- near-interfacial P_Si defect with H incorporated in Si3N4-on-Si(001), depth in Si = 9.3 Å, relative to interface 1: HSE06 hybrid DFT (remark: one site in one model; the passivant doesn't stay bonded at the defect; its depth differs with its charge; not checked against measurements) BE vs. interstitial H at depth 8.5 Å in Si (E_F at Si midgap, positive = bound) 0.09 eV, energy cost of moving the bound H to an interstitial site 8.5 Å into the Si when the Fermi level lies at the Si conduction band minimum (CBM) 0.68 eV